DFT results

At the vdW-DF3-opt2 level, cubic PdPtSi (space group F-43m, #216) shows a bulk modulus B0 of 194 GPa.
At the SevenNet-l3i5 (machine-learned potential) level, monoclinic Ag2B2Te3Se (space group C2, #5) (remark: doubtful: the cell and its end members may not have kept one structure) shows a mixing energy relative to AgBSe2 and AgBTe2 in the I-42d structure of 7.220 meV/atom.
According to PBEsol+D3(BJ), orthorhombic In5PSb4 (space group Imm2, #44) (remark: doubtful: it includes the strain energy of another functional's geometry) has a formation energy of 0.0 eV/atom.
At the SevenNet-0 (machine-learned potential) level, orthorhombic InGa3Sb2As2 (space group Pmm2, #25) shows a longitudinal wave speed cL in a polycrystal of 3.611 km/s, a transverse sound velocity vt of the polycrystalline aggregate of 1.843 km/s and a Debye temperature from elastic wave velocities of 201.8 K.